{"formula": "monoclinic HfO2", "sg": "P21/c", "case": "interstitial Mo, net spin 1 μB at charge -3 and 0 μB at charge -4", "xc": "HISS", "remark": "one charge is never the lowest (negative U); such values missed their lab check", "vertical defect-to-conduction-band transition energy, initial charge -4 [eV]": 1.24}